First-principles data

compound	case	method	remark	result
tetragonal (P42/nmc) HfO2 with B on 12.5% of the cation sites and compensating vacancies on 3.12% of the O sites	stress-free, one quasi-random Hf28B4O62 cell	r²SCAN+rVV10	not checked against measurements; the tetragonal cell is distorted, and is tetragonal only on average	shortest pseudocubic lattice parameter 4.945 Å; length of the middle pseudocubic axis 4.982 Å; longest pseudocubic lattice parameter 5.235 Å
polar orthorhombic (Pca21) ZrO2 with Sn on 6.25% of the cation sites	stress-free, one quasi-random Zr30Sn2O64 cell	r²SCAN+rVV10	-	cell volume divided by the number of cation sites 33.90 Å3; mean displacement of the anions along the polar axis from the cubic fluorite positions 0.279 Å
a-InGaO (In:Ga = 3:1)	O atom (neighbours Ga at 1.81 Å (which has 4 O), In at 2.06 Å (5 O), In at 2.37 Å (6 O); 2.35 Å from the defect) at interstitial H (charge -1; as H on metal; nearest metals In at 1.8 Å, In at 2.0 Å, Ga at 2.8 Å, In at 3.0 Å and Ga at 3.1 Å)	HSE06 ΔSCF on r²SCAN geometries	not checked against measurements; a learned potential made the glass; usually not the lowest form at this charge; without the cell's charged background, about 0.2 eV higher per unit of positive charge	ΔE<sub>B</sub>(O 1s) with respect to the pristine-film O average -0.59 eV
O vacancy in a-InGaZnO<sub>4</sub>	168-atom sample no. 2, Fermi level at the conduction band minimum, against ½O2	DD-PBE0	a learned potential made the glass; not checked against measurements	minimum formation energy among the sites for charge +2 3.12 eV; minimum formation energy among the sites for charge 0 2.80 eV